Compound; Space group; System; Functional; Remark; Result
tetragonal Mo3WGe4Si4; P4mm; neutral Ge vacancy (next to 5 Ge, 4 Mo and 1 W), 24-atom supercell; r2SCAN meta-GGA; -; average DOS within approximately ±0.4 eV of the Fermi level 0.375 states/eV per atom
triclinic In8N2SbPAs4; P1; -; GGA-PBEsol; -; "average DOS within approximately ±0.4 eV of the Fermi level 0.168 states/eV per atom; formation energy referenced to the Cm phases of In4NPAs2 and In4NSbAs2 4.363 meV atom⁻¹"
tetragonal Ti-Nb-Co compound TiNbCo6; P4/mmm; Ta substitutional on Nb, substituted fraction x = 1/4; revTPSS; -; average DOS within approximately ±0.4 eV of the Fermi level 1.140 states/eV per atom
rhombohedral NbSSe; R3m; P substitutional on S, doped with 25% phosphorus; GGA-PBEsol; -; average DOS within approximately ±0.4 eV of the Fermi level 0.599 states/eV per atom
monoclinic PtSnS2Te2; P2/m; -; r2SCAN+rVV10; -; average DOS within approximately ±0.4 eV of the Fermi level 0.236 states/eV per atom
orthorhombic Nb-Sn compound NbSn2; Fddd; -; GGA-PBE; -; average DOS within approximately ±0.4 eV of the Fermi level 0.517 states/eV per atom
PdNiSi2; Pmm2; C substituting for Si (next to 2 Ni, 4 Pd and 4 Si), 25% C; GGA-PBEsol; -; average DOS within approximately ±0.4 eV of the Fermi level 0.339 states/eV per atom
trigonal Ge3Si3C2; P3m1; Ga substitutional on Si (site 2 of 3), substituted fraction x = 1/12; r2SCAN+D3(BJ); -; average DOS within approximately ±0.4 eV of the Fermi level 0.169 states/eV per atom
rhombohedral platinum telluride (PtTe); R-3m; neutral Te antisite on the Pt site, 28-atom supercell; rev-vdW-DF2; -; average DOS within approximately ±0.4 eV of the Fermi level 0.489 states/eV per atom
monoclinic tungsten molybdenum carbide (W4MoC5); Cm; neutral C vacancy (site 4 of 5), 30-atom supercell; vdW-DF-C09; -; average DOS within approximately ±0.4 eV of the Fermi level 0.251 states/eV per atom
trigonal WNbSSe3; P3m1; neutral Se antisite on the S site, 24-atom supercell; GGA-PBE; -; average DOS within approximately ±0.4 eV of the Fermi level 0.385 states/eV per atom
hexagonal TiKPBr2; P-6m2; Se substitutional on P, substituted fraction x = 1/7; r2SCAN meta-GGA; -; average DOS within approximately ±0.4 eV of the Fermi level 0.228 states/eV per atom
Na2LiTe3; Cmcm; -; GGA-PBEsol; -; average DOS within approximately ±0.4 eV of the Fermi level 0.348 states/eV per atom
tetragonal hafnium zirconium nitride (HfZr2N3); I4/mmm; neutral Zr vacancy, 30-atom supercell; rev-vdW-DF2; -; average DOS within approximately ±0.4 eV of the Fermi level 0.248 states/eV per atom
orthorhombic magnesium aluminum boride (MgAl3B8); Pmmm; neutral interstitial C, 48-atom supercell; r2SCAN meta-GGA; -; average DOS within approximately ±0.4 eV of the Fermi level 0.093 states/eV per atom
shandite-type Sn2Ni3S2; R-3m; -; GGA-PBEsol; doubtful; average DOS within approximately ±0.4 eV of the Fermi level 0.494 states/eV per atom
hexagonal niobium molybdenum selenide (NbMoSe4); P-6m2; -; DFT-LDA; doubtful; average DOS within approximately ±0.4 eV of the Fermi level 0.382 states/eV per atom
NbWS4; P-6m2; under +3% of biaxial strain in the (0001) plane; DFT-LDA; doubtful; average DOS within approximately ±0.4 eV of the Fermi level 0.373 states/eV per atom
Fe2AsCl; -; freestanding sheet; GGA-PBEsol; -; "average DOS within approximately ±0.4 eV of the Fermi level 0.539 states/eV per atom; spin polarisation in the vicinity of the Fermi level 18.52 %; largest atomic spin magnetic moment 2.318 Bohr magnetons"
In2Ga2AsSb3; R3m; -; DFT-LDA; -; average DOS within approximately ±0.4 eV of the Fermi level 0.086 states/eV per atom
trigonal sodium hydride (Na2H); P-3m1; neutral H vacancy, 27-atom supercell; DFT-LDA; -; average DOS within approximately ±0.4 eV of the Fermi level 0.200 states/eV per atom
Hf2MoWO10; Cm; Nb substituting for Hf (site 2 of 2), 1 in 4; GGA-PBEsol; -; average DOS within approximately ±0.4 eV of the Fermi level 0.055 states/eV per atom
monoclinic Mo3WSTe7; Pm; neutral Mo vacancy (site 2 of 3), 48-atom supercell; optB88-vdW; -; average DOS within approximately ±0.4 eV of the Fermi level 0.386 states/eV per atom
monoclinic Mn-Rh-Pd-In compound MnRh2Pd2In; Pm; Au substitutional on Pd (next to 2 In, 3 Mn, 1 Pd and 6 Rh), doped with 25% gold; GGA-PBEsol; -; "average DOS within approximately ±0.4 eV of the Fermi level 0.847 states/eV per atom; spin polarisation in the vicinity of the Fermi level 22.65 %; total spin magnetic moment of the cell 7.418 Bohr magnetons; largest atomic spin magnetic moment 3.550 Bohr magnetons"